First-principles data

We ran PBE+D3 on the (11-20) facet of ordered In0.5Ga0.5As0.5Sb0.5 (P3m1, trigonal) (6.4 Å film) and found that its electron affinity is 4.50 eV.

We ran PBEsol on the (111) facet of gamma′-TaCo3 (6.2 Å film) and found that its surface energy is 3.13 J/m².

We ran PET-OMat-S+D3(BJ) (machine-learned potential) on a 2D form of Sn3S4Se2 (Cm, monoclinic) (1 layer) and found that its energy of formation is -0.40 eV per atom.

When the (11-20) surface of CoPd (P-6m2) (8.0 Å film) is calculated with PBEsol, the mean distance to the nearest neighbour is 2.422 Å, the distance between the film's outermost nuclei is 6.854 Å and the shortest distance between two atoms is 2.310 Å.

We ran PBE on the (111) surface of Ni (Fm-3m) (8.1 Å film) and found that its net moment is 0.66 μB per atom.

We ran r2SCAN on the (11-20) facet of niobium monophosphide (NbP) (P-6m2, hexagonal) (8.2 Å film) and found that its work function is 4.00 eV.

We ran BKS (force field) on the (100) facet of silicon(IV) oxide (SiO2) (I41/amd, tetragonal) (5.3 Å film) and found that its surface energy is 3.04 J/m². In experiments on SiO2 (phase not stated), the mean surface energy is 0.287 J/m² (surface free energy in vacuo).

We ran revPBE+D3(BJ) on an Ag dopant on a Hg site (Ag(Hg)) (site 3 of 3) in ordered Mg0.2Cd0.2Hg0.6S (Imm2, orthorhombic) (16.7% Ag) (remark: doubtful) and found that its net spin moment of the cell is 0.000 μB and its largest spin moment on one atom is 0.000 μB.